Computed values

4H-carborundum (space group No. 186), C_i–Si_C, 4H polytype, charge +1, spin 1/2, on the quasi-cubic site of C, about Cs symmetry, nucleus: Si with 3 C at 1.85 to 1.87 Å and 1 Si at 2.18 Å, 2.93 Å from the atom with the most spin, mean of 2 alike / HSE06 (remark: this charge is never the stable one) / site spin magnetisation (Voronoi-cell integration) 0.040 electrons / integrated s spin density inside the atomic PAW sphere 0.006 electrons / spin-up minus spin-down p occupation in the atom's PAW sphere 0.017 electrons / d-orbital spin population in the atom's PAW sphere 0.002 electrons
m-hafnium dioxide, Lu_Hf–La_Hf, charge -1, spin 1/2, about C1 symmetry, nucleus: Hf with 7 O at 2.01 to 2.32 Å, 2.07 Å from the atom with the most spin / r²SCAN on HSE06 geometries (remark: this charge is never the stable one) / site spin magnetisation (Voronoi-cell integration) -0.013 electrons